Calculated properties

TiTa6Mo5 [P4/mmm, tetragonal], spin-orbit: if heavy by Eliashberg theory (on r2SCAN's linear response, with PBEsol's spin-orbit correction) => coherence length without defects 70.1 nm, spread of the superconducting gap over the Fermi surface in r2SCAN, with any correction for spin-orbit coupling 40 %, product of λ and the phonons' mean square energy in r2SCAN, with any correction for spin-orbit coupling 245 meV²
Hf3CSb [Cmcm] by r²SCAN => coherence length without defects 2232 nm, London penetration depth without defects in r2SCAN 68 nm, product of λ and the phonons' mean square energy in r2SCAN 280 meV², logarithmic mean energy of the phonons that couple in r2SCAN 16.2 meV